Computed values

We ran DFT-LDA on hexagonal ordered HgS0.5Te0.5 (#186) and found that its theoretical gap between filled and empty levels is 0.000 eV.
When the Bi_Se defect (site 2 of 4) in trigonal ordered W0.5Mo0.5Se2 (#164) (1 in 24) is calculated with vdW-DF-cx, the theoretical gap between filled and empty levels is 0.000 eV.
When the neutral V_Te defect in hexagonal BiClTe (#186) (under +1.6% of biaxial strain in the (0001) plane (on the ordered crystal's own axes), 24-atom cell) is calculated with PBE+D3(BJ), the theoretical gap between filled and empty levels is 0.706 eV.
We ran DFT (r2SCAN) on the S_Cl defect in matlockite-type ClFSr (1 in 8) (remark: doubtful) and found that its theoretical gap between filled and empty levels is 1.254 eV.
We ran hybrid DFT (HSE06) on the C_O defect in rutile HfO2 (#136) (1 in 16) and found that its theoretical gap between filled and empty levels is 0.000 eV, its net spin moment of the cell is 2 μB and its largest spin moment on one atom is 0.775 μB.
When the N_O defect (next to 2 Cd and 4 Mg) in tetragonal ordered Mg0.5Cd0.25Zn0.25O (#123) (1 in 16) is calculated with DFT-LDA, the theoretical gap between filled and empty levels is 0.000 eV.
When the Ge_In defect (next to 1 As and 3 P) in CuPt-ordered InP0.5As0.5 (#160) (1 in 14) is calculated with DFT (PBEsol), the theoretical gap between filled and empty levels is 0.000 eV.
We ran DFT (PBE) on triclinic BiSbSeTe2 (#1) and found that its theoretical gap between filled and empty levels is 0.121 eV.
When the neutral V_Ge defect in a sheet of GeSb2SeTe3 (28-atom cell) is calculated with DFT (PBEsol), the theoretical gap between filled and empty levels is 0.000 eV.
We ran DFT (PBEsol) on the neutral Sb_As defect (site 4 of 5) in monoclinic Al2As5In4Sb (#8) (36-atom cell) and found that its theoretical gap between filled and empty levels is 0.140 eV.
When a neutral Ge vacancy (site 4 of 7) in Ge7Si5 (P3m1) (48-atom cell) is calculated with DFT (r2SCAN) (remark: doubtful: the moment doesn't fit the electron count, so bands are partly filled on this k-mesh), the theoretical gap between filled and empty levels is 0.000 eV.
When the neutral V_In defect (next to 1 P and 3 Sb) in monoclinic ordered InP0.4As0.2Sb0.4 (#8) (30-atom cell) is calculated with DFT-LDA, the theoretical gap between filled and empty levels is 0.000 eV.
We ran DFT (r2SCAN) on SnGe7 (I-42m) and found that its theoretical gap between filled and empty levels is 0.000 eV.
We ran DFT (PBE) on the neutral V_P defect (site 4 of 4) in monoclinic ordered InP0.8As0.2 (#8) (30-atom cell) and found that its theoretical gap between filled and empty levels is 0.000 eV.
When the neutral Sn_Ge defect (site 5 of 9) in trigonal Ge9Si2Sn (#156) (36-atom cell) is calculated with GFN1-xTB (tight binding), the theoretical gap between filled and empty levels is 0.000 eV.
When the neutral V_As defect (site 2 of 5) in triclinic As5In6P (#1) (24-atom cell) is calculated with DFT-LDA (remark: doubtful: the moment doesn't fit the electron count, so bands are partly filled on this k-mesh), the theoretical gap between filled and empty levels is 0.000 eV.
We ran DFT (PBEsol) on orthorhombic Ga6InSb7 (#44) and found that its theoretical gap between filled and empty levels is 0.000 eV.
When the P_Ge defect in diamond-cubic Ge (#227) (6.25% P) is calculated with GFN1-xTB (tight binding), the theoretical gap between filled and empty levels is 0.000 eV.
When the Sb_Se defect (site 1 of 4) in trigonal Cd3Se2Te (#156) (25% Sb) is calculated with rSCAN, the theoretical gap between filled and empty levels is 0.000 eV.
When Si substituting for N (next to 3 Al and 1 Ga) in Ga5AlN3P3 (P3m1) (1 in 9) is calculated with PBE+D4, the theoretical gap between filled and empty levels is 0.000 eV.
We ran revPBE on the Se_P defect (next to 3 Ag and 6 Ca) in trigonal Ag3BiCa3P2 (#143) (1 in 6) and found that its theoretical gap between filled and empty levels is 0.000 eV.
When hexagonal ordered Mo0.5W0.5STe (#187) (under -0.75% of biaxial strain in the (0001) plane (on the ordered crystal's own axes)) is calculated with hybrid DFT (HSE06), the theoretical gap between filled and empty levels is 0.142 eV.
When vacancy-ordered double perovskite Cl6Cs2Sn is calculated with RPBE+D3, the theoretical gap between filled and empty levels is 2.701 eV.
We ran hybrid DFT (HSE06) on Sr3Mg5AlSb6 (P31m) (middle pair) and found that its theoretical gap between filled and empty levels is 0.000 eV and its largest spin moment on one atom is 0.000 μB.
When TaNbAs2 (Imm2) (under +0.5% of biaxial strain in the (001) plane ({001} on the underlying tetragonal axes)) is calculated with LDA (VWN), the theoretical gap between filled and empty levels is 0.000 eV.
We ran DFT (PBE) on Ta substituting for Mo (site 2 of 2) in WMoS2Se2 (Pm) (1 in 4) and found that its theoretical gap between filled and empty levels is 0.000 eV.
We ran DFT (PBEsol) on Bi substituting for Se in Te5Se (C2) (1 in 6) and found that its theoretical gap between filled and empty levels is 0.000 eV.
We ran rSCAN on the neutral Te_i defect in monoclinic ordered HfSnS3.5Te0.5 (#8) (24-atom cell) and found that its theoretical gap between filled and empty levels is 0.000 eV.
We ran revTPSS on the Se_S defect in rhombohedral AsSSbTe2 (#160) (1 in 7) and found that its theoretical gap between filled and empty levels is 0.000 eV.
When the Se_As defect (3-fold site) in rhombohedral AlAs2B3P2 (#160) (1 in 8) is calculated with PBE+D3(BJ), the theoretical gap between filled and empty levels is 0.000 eV.
When a neutral In vacancy (site 1 of 2) in In2GaAlN4 (P3m1) (32-atom cell) is calculated with DFT (PBE), the theoretical gap between filled and empty levels is 0.015 eV.
When the neutral Ga_Sb defect in CuAu-ordered In0.5Ga0.5Sb (#115) (32-atom cell) is calculated with DFT (PBE), the theoretical gap between filled and empty levels is 0.000 eV.